First-principles data

Ta3NbN4 (Pmm2) was studied in DFT (PBEsol) (remark: without LO-TO splitting), where its maximum zone-center phonon frequency (no LO-TO splitting) equals 623 cm^-1.
Ga2BN2P (Imm2) (+1% uniaxial strain along [001]) was studied in N12, where its V/N equals 11.4 Å³ per atom.
Hg3SSe2 (P3m1) (at 2 GPa) was studied in Stillinger-Weber (force field) (remark: without LO-TO splitting), where its maximum zone-center phonon frequency (no LO-TO splitting) equals 349 cm^-1.
monoclinic ScLu$_{2}$AlO$_{6}$ (C2/m) was studied in r2SCAN+D3(BJ)-ATM, where its orientationally averaged effective hole mass (harmonic average) equals 1.293 m₀.
Within DD-r2SCANH, trigonal YAlO$_{3}$ (P3m1) is found to have a calculated electronic band gap of 5.63 eV.
rhombohedral Al$_{3}$PO$_{7}$ (R3m) was studied in HSE06+BSE, where its lowest direct exciton binding energy equals 0.813 eV and its refractive index at λ = 589 nm from the Bethe–Salpeter equation equals 1.690.
tetragonal IrCu (P4/nmm) was studied in DFT (PBEsol), where its elastic constant C$_{13}$ equals 199.3 GPa, its elastic constant C$_{33}$ equals 261.3 GPa, its elastic constant C$_{44}$ equals 150.8 GPa, its isotropic Poisson ratio (VRH) equals 0.296, its aggregate compressional wave velocity V$_{P}$ equals 4.915 km s⁻¹ and its transverse elastic wave velocity in the polycrystal equals 2.647 km s⁻¹.
Within HSE06 hybrid DFT, tetragonal AgCu$_{2}$InSe$_{4}$ (I$\bar{4}$2m) is found to have a calculated electronic band gap of 0.00 eV.
Within MACE-MPA-0 (machine-learned potential), NiAs-type IrSb (under uniaxial strain of +2.4% in the [1$\bar{1}$00] direction) (remark: without LO-TO splitting) is found to have a maximum zone-center phonon frequency (no LO-TO splitting) of 168 cm^-1.
stibnite (Sb$_{2}$S$_{3}$) (Pnma) was studied in HSE06+D3(BJ), where its E$_{form}$ equals -0.40 eV per atom. In the lab, Sb2S3 (Pnma) shows a formation enthalpy of -36 kcal/mol (298 K).
orthorhombic AlCoCuNi (Pmmm) was studied in DFT (PBEsol), where its V/N equals 11.1 Å³ per atom.
Within rev-vdW-DF2, trigonal ordered PbGe$_{0.5}$Si$_{4.5}$ (P3m1) is found to have an E$_{form}$ of 0.26 eV per atom.